DFT results

| Crystal | Case | Method | Remark | Result |
|---|---|---|---|---|
| amorphous Hf2Si2O5N2 | reaction Hf-O + NH3 → Hf-NH2 + H-O of one molecule with one Hf-O bond, at one 2.33 Å bond picked as typical, with the attacked Hf bonded to 5 O and 2 N, and the leaving O to 1 Si and 2 Hf at angles of 87° and 108° to the bond | PBE0-D3(BJ) on r2SCAN+rVV10 geometries | barely checked against measurements; a learned potential made the glass; other bonds change too; probably about 0.2 eV too low, to judge by coupled cluster on molecules; the search is unsure in glasses with a metal; includes the molecule's move from another atom, where it may react more easily; the attacked bond doesn't fully break | activation energy relative to the molecule's lowest-energy state next to the bond 1.48 eV |
| hydroxylated α-cristobalite SiO<sub>2</sub>(101) (single silanols, 4.9 OH/nm²) | reaction O-Si(SiCl3)Cl2* + H2O → O-SiCl2(OH)* + SiHCl3 (co-reactant's ligand exchange; following O-H* + Si2Cl6 → O-Si(SiCl3)Cl2* + HCl; the grafted Si is bonded to one O of the surface; SiCl3 = trichlorosilyl), periodic cell with a 1.63 nm² cross section | RPBE//r2SCAN+rVV10 | r2SCAN+rVV10 missed its lab check on barriers; a higher saddle may lie on the way; other bonds change too | activation energy from the adsorbed state 2.00 eV; transition-state energy relative to the separated reactants 1.59 eV; reverse barrier from the adsorbed products 2.49 eV |
| α-Al<sub>2</sub>O<sub>3</sub>(0001) hydroxylated to 15.3 bridging OH/nm² | reaction O-H* + Ge(NMe2)4 → O-Ge(NMe2)3* + HNMe2 (first ligand exchange), periodic cell with a 1.37 nm² cross section | HSE06-D3(BJ)//r2SCAN+rVV10 | r2SCAN+rVV10 missed its lab check on barriers | activation energy from the adsorbed state 2.00 eV; transition-state energy relative to the separated reactants 0.86 eV; reverse barrier from the adsorbed products 2.14 eV; overall energy barrier including desorption (largest rise from any state to a subsequent one) 2.00 eV |
| diamond(111) with one H on each top C atom | etch step (*C)3CH + NF2(g) → (*C)3C• + NHF2(g) (NF2• taking H), periodic slab with a lateral area of 0.88 nm² | HSE06-D3(BJ)//r2SCAN+rVV10 with a ωB97M-V cluster correction | r2SCAN+rVV10 missed its lab check on barriers; a state is metallic, and so sensitive to the k-mesh; its electronic state is in doubt; semilocal DFT tends to lower or remove radicals' barriers | activation energy from the adsorbed state 1.15 eV; overall energy barrier (largest increase from any state to a subsequent one, including desorption) 1.26 eV |
| β-Si<sub>3</sub>N<sub>4</sub>(0001) substrate with reactive-site densities of 6.0 NH<sub>2</sub>/nm² and 6.0 NH/nm² | reaction N-H* + Mn(iPr-amd)2 → N-Mn(iPr-amd)* + HiPr-amd (first ligand exchange; iPr-amd = N,N'-diisopropylacetamidinato), 1.50 nm² slab cell | HSE06-D3(BJ)//r2SCAN+rVV10 | r2SCAN+rVV10 missed its lab check on barriers; a higher saddle may lie on the way | activation energy from the adsorbed state 0.51 eV; transition-state energy relative to the separated reactants -0.65 eV; reverse barrier from the adsorbed products 0.18 eV; overall energy barrier including desorption (largest rise from any state to a later one) 1.27 eV |
| H/Ge(111) at a coverage of one H on every top-layer Ge atom | etch step (*Ge)SiH2Cl + H2O(g) → *GeH + SiH2Cl(OH)(g) (H2O breaking the last Si-Ge back bond), periodic slab with a lateral area of 1.25 nm² | RPBE//r2SCAN+rVV10 | r2SCAN+rVV10 missed its lab check on barriers | activation energy from the adsorbed state 1.17 eV; transition-state energy relative to the separated reactants 1.20 eV; reverse barrier from the adsorbed products 1.68 eV; overall energy barrier (largest increase from any state to a subsequent one, including desorption) 1.20 eV |
| H-terminated Ge(001)-(2×1) | reaction Si3H8(g) + H* → SiH3* + Si2H6(g) (exchange with a surface group; the two bonds swap partners) at a surface Sn atom next to Ge, 2.56 nm² slab cell | rev-vdW-DF2//r2SCAN+rVV10 | not checked against measurements | activation energy from the adsorbed state 1.60 eV; transition-state energy relative to the separated reactants 1.20 eV; reverse barrier from the adsorbed products 1.90 eV; overall energy barrier including desorption (largest rise from any state to a later one) 1.60 eV |
| Si(001)-2×1 topped by a layer of Ge and otherwise clean | reaction SbH* → Sb* + H* (decomposition of an adsorbed fragment; the group's H moves to a surface Ge atom that is bonded to its site) bridging neighbouring atoms of two dimers in one row (Ge and Ge), periodic cell with a 2.36 nm² cross section | r2SCAN+rVV10 | this method missed its lab check on barriers; a state with two lone dangling bonds may have a lower, spin-polarized form | activation energy 0.68 eV; reverse barrier 0.92 eV |